crystal  symmetry  system  functional  remark  result
alpha-Si3N4  #159  silicon monovacancy, direct coordinates 0.08 0.51 0, Wyckoff symbol 6c  hybrid DFT (HSE06)  further charges may be stable  emission bandwidth at room temperature for hole capture by a center of charge -3 0.91 eV
BiAl2S4  #126  (101)-oriented surface, terminated by half a layer of S over half a layer of Al, half a layer of S, S, Al, S and Bi, from the bulk band edges  hybrid DFT (HSE06)  -  IP 7.14 eV
CuV6O15  #2  -  DFT (r2SCAN)  -  cell volume per atom 11.8 Å3/atom
zinc-blende AlP  F-43m  P on Al's site  r²SCAN with HSE06 band edges  -  zero-phonon line (ZPL) for hole capture at q = +1 1.19 eV; Franck-Condon shift dFC for capture of a hole by a center of charge +1 0.30 eV; ⟨ħω⟩ (h⁺ capture, initial q = +1) 42 meV; lower bound on the HR factor for hole capture at charge +1 7.1; classical energy barrier for hole capture by multiphonon emission at charge +1 0.65 eV; emission maximum assuming radiative hole capture by a center of charge +1 0.88 eV